First-principles data

[HSE06] monoclinic ZrO2, aluminum substitutional on zirconium complexed with a germanium substitutional on zirconium, charge 0, spin 1/2, about C1 symmetry, nucleus: Zr with 7 O at 2.03 to 2.29 Å, 2.21 Å from the atom with the most spin (remark: a lower, rearranged state exists; the isotropic part is numerically unsure by about 3 MHz; the isotropic part lacks core polarization): A(⁹¹Zr) principal value (smallest in magnitude) = 2.25 MHz, intermediate-magnitude principal value of the ⁹¹Zr hyperfine tensor = 4.72 MHz, A(⁹¹Zr) principal value (largest in magnitude) = 5.40 MHz